First-principles data

- wurtzite GaN (P63mc), Mn on Ga's site next to O on N's site, charge +1, spin 2, about Cs symmetry, nucleus: Ga with 4 N at 1.94 to 1.97 Å, 3.18 Å from the atom with the most spin, mean of 2 alike: DD-PBE0 on HSE06 geometries (remark: the isotropic part lacks core polarization) isotropic ⁶⁹Ga hyperfine coupling a 17.1 MHz, axial ⁶⁹Ga hyperfine coupling b (A∥ = a + 2b) 1.26 MHz